Computed values

According to r2SCAN+rVV10, Sc$_6$ZnTe$_2$ (space group P-62m, no. 189) has a shear modulus of 50 GPa and a tensile modulus of 123 GPa.

At the r²SCAN level, La$_2$ZrN$_3$ (space group Immm, no. 71) shows a shear modulus of 84 GPa and a tensile modulus of 211 GPa.